Simulation summary

r²SCAN+rVV10 predicts that the reaction O-H* + O-WCl5* → (O)2WCl4* + HCl (later ligand exchange; following O-H* + WCl6 → O-WCl5* + HCl; the grafted W is bonded to one O of the surface) on amorphous SiO2 with 4.1 OH per nm² (1.45 nm² cell) (remark: may be largely strain; one patch of a glass that a learned potential made) has a length of the new W-O bond in the product of 1.89 Å.